Crystal; Space group; Functional; Vacuum work function [eV]
orthorhombic Co2MnSi(001); Cmcm; r²SCAN; 4.6
tetragonal Ti2Si(001); I4/mcm; r²SCAN; 4.4